DFT results

Within BEEF-vdW, Ti₄NbN₄ (space group #87) (compare: mixture) is found to have a DFT formation energy E_form (BEEF-vdW) of -1.447 eV atom⁻¹, a BEEF-vdW ensemble spread in E_form of 0.200 eV atom⁻¹, an ensemble uncertainty of the reaction energy for formation from the competing phases of 3 meV atom⁻¹ and a fraction of the ensemble in which it is lower in energy than the mixture of competing phases of 0.00 %.